1. bare amorphous HfO2, Cl atom (bonded to Hf of the surface) of reacted HfCl4 (split into Cl3Hf (on Hf and O) and Cl (on Hf)), coverage 0.84 per nm²: PBEsol ΔSCF on r2SCAN+rVV10 geometries (remark: its lab check passed, but had no case like this; one small patch, and a learned potential made the glass; other products may be lower) EB(Cl 2p3/2) (adsorbate-free surface E_vac = 0, calibrated to one experimental line) 203.18 eV